DFT results

| Compound | System | Theory | Result |
|---|---|---|---|
| the first transition state in the aqueous cleavage of the Ga-As bond of GaCl2(H2O)-AsH2 (a cluster model of GaAs) by HBr | 3 further explicit waters, etchant at 1 mol/L, its parts already together, a path on which the metal first binds the new group; at this point: H transfer | B3LYP-D4/C-PCM | r(Ga–As_leaving) 2.428 angstrom; absolute value of the imaginary frequency 1009 cm-1 |
| third transition state in the aqueous oxidation of the Ga-As bond of Ga(OH)2(H2O)-AsH2 (a cluster model of GaAs) by HO2⁻ | 3 further explicit waters, etchant at 1 mol/L, multistep oxidation; at this point: Ga-As breaks and 2 H transfers | B3LYP-D4/C-PCM | r(Ga–As_leaving) 2.593 angstrom; absolute value of the imaginary frequency 201 cm-1 |
| the intermediate in the aqueous oxidation of the Ga-As bond of GaCl2(H2O)-AsH2 (a cluster model of GaAs) by H2O2 | 3 further explicit waters, etchant at 1 mol/L, multistep oxidation; at this point: with the bond whole and no new group other than water on the metal after the oxidant has split | B3LYP-D4/C-PCM | r(Ga–As_leaving) 2.505 angstrom |
| second transition state for cleavage of the Ga–As bond in the GaAs cluster model GaCl2(H2O)-AsH2 by OH⁻ in water | 3 further explicit waters, etchant at 1 mol/L, hydrolysis; at this point: H transfer | B3LYP-D4/C-PCM | r(Ga–As_leaving) 4.199 angstrom; absolute value of the imaginary frequency 836 cm-1 |
| second transition state in the aqueous cleavage of the Ga-As bond of Ga(OH)2(H2O)-AsH2 (a cluster model of GaAs) by acid hydrolysis with H3O⁺ | 3 further explicit waters, etchant at 1 mol/L, hydrolysis; at this point: Ga-As breaks | B3LYP-D4/C-PCM | r(Ga–As_leaving) 3.337 angstrom; absolute value of the imaginary frequency 32 cm-1 |